DFT results

PdPt$_{6}$Ca$_{3}$B$_{2}$ (C2/m, no. 12), Au on the Pt site (Au$_{\mathrm{Pt}}$), sublattice concentration 1/18
functional: PET-MAD-S 1.6 (machine-learned potential)
substitution energy: 0.95 eV

A15 Nb$_{3}$Te, Ga on the Nb site (Ga$_{\mathrm{Nb}}$), sublattice concentration 1/24
functional: GGA-PBEsol
remark: doubtful
substitution energy: 1.38 eV

Hg$_{2}$GeSiAs$_{4}$ (I$\bar{4}$, no. 82), Ag on the Hg site (Ag$_{\mathrm{Hg}}$) (site 1 of 2), sublattice concentration 1/8
functional: r²SCAN
substitution energy: 0.47 eV

La2Cu2O5 (Pbam), Nb substituting for La, 1 in 8
functional: r2SCAN+SOC
remark: doubtful: it includes the strain energy of another functional's geometry
substitution energy: 2.45 eV

Cu$_{2}$Rb$_{3}$CsP$_{2}$ (Pm, no. 6), Ba on the Cs site (Ba$_{\mathrm{Cs}}$), sublattice concentration 1/4
functional: PET-MAD-S 1.6 (machine-learned potential)
substitution energy: -0.45 eV

In$_{5}$NAs$_{3}$Sb (R3m, no. 160), Te on the Sb site (Te$_{\mathrm{Sb}}$), sublattice concentration 1/4
functional: r2SCAN+SOC
remark: doubtful: it includes the strain energy of another functional's geometry
substitution energy: -0.50 eV

Pd$_{4}$Sr$_{2}$P$_{3}$Sb (P$\bar{4}$m2, no. 115), Pb on the Sb site (Pb$_{\mathrm{Sb}}$), sublattice concentration 1/4
functional: r²SCAN
substitution energy: 0.57 eV

magnesium boronitride (P4/mmm, no. 123), Fe on the B site (Fe$_{\mathrm{B}}$), sublattice concentration 1/8
functional: PET-OMat-S (machine-learned potential)
substitution energy: 3.31 eV

CdSrCs$_{2}$As$_{2}$ (P$\bar{4}$m2, no. 115), Ra on the Cs site (Ra$_{\mathrm{Cs}}$), sublattice concentration 1/8
functional: HSE
substitution energy: 0.06 eV

AlLiP$_{2}$S$_{6}$, Te on the P site (Te$_{\mathrm{P}}$) in a sheet, sublattice concentration 1/8
functional: GGA-PBEsol
remark: doubtful
substitution energy: 3.03 eV

Al$_{6}$In$_{2}$As$_{3}$Sb$_{5}$ (R3m, no. 160), Ge on the Sb site (Ge$_{\mathrm{Sb}}$) (site 5 of 5), sublattice concentration 1/15
functional: optB88-vdW
remark: doubtful: it includes the strain energy of another functional's geometry
substitution energy: 0.72 eV

Cs$_{3}$SO$_{4}$F (P$\bar{4}$3m, no. 215), Se on the F site (Se$_{\mathrm{F}}$), sublattice concentration 1/4
functional: mBEEF
remark: doubtful: it includes the strain energy of another functional's geometry
substitution energy: 6.14 eV

β-YDS (C2/m, no. 12), Mn on the Si site (Mn$_{\mathrm{Si}}$), sublattice concentration 1/6
functional: HSE
substitution energy: 5.62 eV

CrRb$_{2}$H$_{5}$ (P4/mmm, no. 123), Co on the Cr site (Co$_{\mathrm{Cr}}$), sublattice concentration 1/4
functional: GGA-PBEsol
remark: not the ground state
substitution energy: -0.55 eV

M'-lutetium orthotantalate (P2/c, no. 13), Y on the Lu site (Y$_{\mathrm{Lu}}$), sublattice concentration 1/4
functional: r²SCAN
substitution energy: -0.22 eV

AgLa$_{2}$Sr (P4mm, no. 99), Ba on the Sr site (Ba$_{\mathrm{Sr}}$), sublattice concentration 1/8
functional: LDA
remark: doubtful: it includes the strain energy of another functional's geometry
substitution energy: 0.12 eV

Ag$_{2}$AuSiSe$_{4}$ (I$\bar{4}$2m, no. 121), Sb on the Si site (Sb$_{\mathrm{Si}}$), sublattice concentration 1/4
functional: HSE
substitution energy: 0.79 eV

AlIn$_{2}$Sc$_{5}$ (Fmmm, no. 69), Zn on the Al site (Zn$_{\mathrm{Al}}$), sublattice concentration 1/4
functional: r²SCAN
substitution energy: 0.63 eV

Cu$_{4}$YCa$_{2}$Ge$_{4}$ (C2/m, no. 12), La on the Ca site (La$_{\mathrm{Ca}}$), sublattice concentration 1/6
functional: SOGGA11
remark: doubtful: it includes the strain energy of another functional's geometry
substitution energy: -0.91 eV

GaIn$_{3}$N$_{4}$ (P3m1, no. 156), O on the N site (O$_{\mathrm{N}}$) (site 2 of 4), sublattice concentration 1/16
functional: MACE-MPA-0+D3(BJ) (machine-learned potential)
substitution energy: -2.63 eV

Pt4Pd5In4 (P-1), Ga substituting for In, 1 in 8
functional: OFR2
remark: doubtful: it includes the strain energy of another functional's geometry
substitution energy: -0.06 eV

silver tetracyanoborate (P$\bar{4}$3m, no. 215), Cr on the B site (Cr$_{\mathrm{B}}$), sublattice concentration 1/4
functional: HSE
remark: doubtful: it includes the strain energy of another functional's geometry
substitution energy: 3.51 eV

Tl4ZrS4 (C2/m), Cs substituting for Tl (4-fold site), 1 in 12
functional: r2SCAN+rVV10
substitution energy: -1.39 eV

IrGe$_{4}$ (P3$_{1}$21, no. 152), Ta on the Ge site (Ta$_{\mathrm{Ge}}$) (site 2 of 3), sublattice concentration 1/24
functional: HSE
substitution energy: 0.78 eV

Al$_{4}$Ga$_{3}$Ba$_{2}$Ge (P$\bar{4}$m2, no. 115), Bi on the Ge site (Bi$_{\mathrm{Ge}}$), sublattice concentration 1/4
functional: HSE
substitution energy: 0.54 eV

Ga3Al5P2As6 (R3m), In substituting for Al (site 4 of 5), 1 in 15
functional: PET-OMAD-S (machine-learned potential)
substitution energy: 0.61 eV

Cu$_{3}$K$_{2}$RbAs$_{2}$ (R$\bar{3}$m, no. 166), Sn on the As site (Sn$_{\mathrm{As}}$), sublattice concentration 1/8
functional: r2SCAN+D3(BJ)-ATM
substitution energy: 2.19 eV

1T-titanium(IV) sulfide, Li on the Ti site (Li$_{\mathrm{Ti}}$), sublattice concentration 1/9
functional: rVV10
substitution energy: 3.83 eV

kesterite Cu2ZnGeS4 (I-4), Ag substituting for Cu (site 1 of 2), 1 in 8
functional: GGA-PBEsol
substitution energy: 0.60 eV

SnCoFe$_{2}$ (F$\bar{4}$3m, no. 216), In on the Sn site (In$_{\mathrm{Sn}}$), sublattice concentration 1/8
functional: BEEF-vdW
remark: doubtful: it includes the strain energy of another functional's geometry
substitution energy: 0.51 eV

titanium(II) sulfide (P6$_{3}$/mmc, no. 194), Sc on the Ti site (Sc$_{\mathrm{Ti}}$), sublattice concentration 1/18
functional: HSE
substitution energy: -0.54 eV

W$_{13}$Ta$_{3}$ (Amm2, no. 38), Hf on the Ta site (Hf$_{\mathrm{Ta}}$) (next to 2 Ta and 6 W), sublattice concentration 1/6
functional: TM
remark: doubtful: it includes the strain energy of another functional's geometry
substitution energy: 0.43 eV